Within rev-vdW-DF2, the reaction Ni(CH2CHCH2)2* → Ni(CH2CHCH2)* + CH2CHCH2* on Ni-terminated δ-Ni2Si(100) (axes b < a < c) precovered with 2.9 CH2CHCH2 per nm² (surface cell area 1.05 nm²) (remark: the saddle has no imaginary mode on a rigid slab) is found to have a dTS(Ni-C), breaking bond of 2.65 Å, a net adsorbate charge at the transition state from Bader analysis of -0.46 e and a ZPE difference between transition state and initial state of -0.01 eV. the reaction NiCp(NO)* → Ni(NO)* + (Cp)* on Ni/Si-terminated NiSi(111) precovered with 5.2 Cl per nm² (surface cell area 1.16 nm²) was studied in rev-vdW-DF2 (remark: the saddle has no imaginary mode on a rigid slab; the surface itself rearranges; the layer rearranges into a higher form than its reference, and a lower one may exist; the search may have missed a lower arrangement of the layer; a lower path may have been missed; DFT didn't follow the whole path), where its dTS(Ni-C), breaking bond equals 2.15 Å, its net adsorbate charge at the transition state from Bader analysis equals -2.29 e and its ZPE difference between transition state and initial state equals -0.02 eV.